Computed values

compound & space group & case & theory & remark & result \\
\hline
bct Sn & #139 & (001) surface plane, t$_{film}$ = 6.7 Å & WC & doubtful & DOS near E$_{F}$ (about ±0.2 eV) 0.457 states/eV per atom \\
Pd$_{3}$Fe & #139 & (100) surface plane, t$_{film}$ = 7.7 Å & WC & - & DOS near E$_{F}$ (about ±0.2 eV) 0.848 states/eV per atom; spin polarisation near the Fermi level -51.05 %; largest single-site spin moment (m$_{max}$) 3.329 μ_B \\
FeSi & - & (110) slab, thickness t ≈ 14 Å & HISS & - & DOS near E$_{F}$ (about ±0.2 eV) 0.172 states/eV per atom \\
NiCu4Al5 & P4/mmm & - & mBEEF & - & DOS near E$_{F}$ (about ±0.2 eV) 0.216 states/eV per atom \\
V6W5Mo & Immm & (001) surface, 6.4 Å film & r2SCAN+SOC & - & DOS near E$_{F}$ (about ±0.2 eV) 1.052 states/eV per atom \\
Pd$_{7}$Pt$_{3}$ & #12 & (100) surface plane, t$_{film}$ = 6.9 Å & PBEsol & doubtful & DOS near E$_{F}$ (about ±0.2 eV) 1.990 states/eV per atom \\
MgPd2Cu & Fm-3m & (110) surface, 4.3 Å film & r²SCAN & - & DOS near E$_{F}$ (about ±0.2 eV) 0.275 states/eV per atom \\
Pt5Zn & P4/mmm & - & r2SCAN+SOC & - & DOS near E$_{F}$ (about ±0.2 eV) 1.095 states/eV per atom \\
LaAu2Ag2 & I4/mmm & (100) surface, 8.0 Å film & PBEsol & doubtful & DOS near E$_{F}$ (about ±0.2 eV) 0.490 states/eV per atom \\
L11 CuAu & - & (11$\bar{2}$0) surface plane, t$_{film}$ = 12.7 Å & PBEsol & - & DOS near E$_{F}$ (about ±0.2 eV) 0.342 states/eV per atom \\
Hf$_{2}$As & #189 & (10$\bar{1}$0) surface plane, t$_{film}$ = 12.5 Å & LDA & - & DOS near E$_{F}$ (about ±0.2 eV) 0.715 states/eV per atom \\
BiNbZr$_{3}$ & #12 & (100) surface plane, t$_{film}$ = 10.9 Å & PBEsol & - & DOS near E$_{F}$ (about ±0.2 eV) 1.068 states/eV per atom \\
Ni$_{2}$Pt$_{7}$ & #162 & - & HSE06 & - & DOS near E$_{F}$ (about ±0.2 eV) 0.455 states/eV per atom; spin polarisation near the Fermi level -10.12 %; largest single-site spin moment (m$_{max}$) 1.475 μ_B \\
LaAuZn2Ge & I4mm & - & TM & - & DOS near E$_{F}$ (about ±0.2 eV) 0.415 states/eV per atom \\
TaBa$_{2}$As$_{3}$ & #63 & (100) surface plane, t$_{film}$ = 19.2 Å & r²SCAN & doubtful & DOS near E$_{F}$ (about ±0.2 eV) 0.293 states/eV per atom \\
V$_{2}$S & #129 & nanosheet, 2 monolayers & r²SCAN & - & DOS near E$_{F}$ (about ±0.2 eV) 0.701 states/eV per atom \\
ZnCu$_{2}$Au & #119 & (100) surface plane, t$_{film}$ = 3.8 Å & r2SCAN+rVV10 & - & DOS near E$_{F}$ (about ±0.2 eV) 0.338 states/eV per atom \\
GaCu$_{2}$LaGe & #129 & (100) surface plane, t$_{film}$ = 4.2 Å & LDA & - & DOS near E$_{F}$ (about ±0.2 eV) 0.915 states/eV per atom \\
Ru2CoNi2Al5 & P4mm & (110) surface, 6.2 Å film & HSE06 & - & DOS near E$_{F}$ (about ±0.2 eV) 0.316 states/eV per atom \\
IrZn2Ge & P63/mmc & - & HSE06 & - & DOS near E$_{F}$ (about ±0.2 eV) 0.159 states/eV per atom \\
Ti3In2Se6 & C2/m & (010) surface, 16.0 Å film & PBEsol & - & DOS near E$_{F}$ (about ±0.2 eV) 0.516 states/eV per atom \\
RhIr$_{2}$ & #71 & (001) surface plane, t$_{film}$ = 4.0 Å & optB86b-vdW & - & DOS near E$_{F}$ (about ±0.2 eV) 1.919 states/eV per atom \\
BaZnAl3 & I-4m2 & - & PBEsol & - & DOS near E$_{F}$ (about ±0.2 eV) 0.344 states/eV per atom; Hill shear modulus 34.27 GPa; VRH Young's modulus 85.15 GPa; C$_{11}$ 96.68 GPa; C$_{12}$ 17.89 GPa; C$_{13}$ 44.65 GPa \\
RhWNb$_{6}$ & #139 & (100) surface plane, t$_{film}$ = 9.1 Å & rev-vdW-DF2 & - & DOS near E$_{F}$ (about ±0.2 eV) 0.998 states/eV per atom \\
AlNiZr & #189 & (10$\bar{1}$0) surface plane, t$_{film}$ = 5.9 Å & PBEsol & - & DOS near E$_{F}$ (about ±0.2 eV) 0.928 states/eV per atom \\
CrTa$_{3}$ & #123 & (110) surface plane, t$_{film}$ = 8.9 Å & MS0 & - & DOS near E$_{F}$ (about ±0.2 eV) 0.915 states/eV per atom \\
K2NiCl4 & I4/mmm & - & PBEsol & - & DOS near E$_{F}$ (about ±0.2 eV) 0.246 states/eV per atom; spin polarisation near the Fermi level 8.77 %; largest single-site spin moment (m$_{max}$) 0.169 μ_B \\
AgPd$_{4}$ & #71 & (010) surface plane, t$_{film}$ = 7.8 Å & HISS & - & DOS near E$_{F}$ (about ±0.2 eV) 0.712 states/eV per atom \\
YNi2Sb2 & P4/nmm & (100) surface, 4.4 Å film & PBEsol & - & DOS near E$_{F}$ (about ±0.2 eV) 0.623 states/eV per atom \\
Sn$_{6}$Mg$_{5}$Ca & #12 & (010) surface plane, t$_{film}$ = 14.3 Å & rev-vdW-DF2 & - & DOS near E$_{F}$ (about ±0.2 eV) 0.421 states/eV per atom \\
Ti$_{3}$PN & #63 & (110) surface plane, t$_{film}$ = 9.1 Å & HSE06 & - & DOS near E$_{F}$ (about ±0.2 eV) 0.446 states/eV per atom \\
Pt$_{5}$MoV$_{4}$ & #123 & (110) surface plane, t$_{film}$ = 7.6 Å & vdW-DF3-opt2 & - & DOS near E$_{F}$ (about ±0.2 eV) 1.200 states/eV per atom \\